| formula | space group | method | remark | energy of mixing from NaAlPH and NaGaPH in the P63mc structure [meV/atom] |
|---|---|---|---|---|
| Na4Al3GaP4H4 | Cm | PBEsol+D3 | doubtful: it includes the strain energy of another functional's geometry | 0.898 |